Simulation summary

H-covered, 2×2-reconstructed GaP(001) surface, neutral Bi atom on P's site, one hydrogen atom per dimer, 1.18 nm² surface cell | RPBE//r2SCAN+rVV10 (remark: r2SCAN+rVV10 missed its lab check) | segregation energy from the ninth atomic layer to the top atomic layer (a threefold site next to one anion) (negative if favourable): -1.61 eV | E_seg from atomic layer 9 to atomic layer 3 (negative if favourable): -0.67 eV | segregation energy, atomic layer 9 → atomic layer 5 (negative values favor segregation): -0.06 eV | ΔE(9→7) for segregation between atomic layers (negative if favourable): -0.12 eV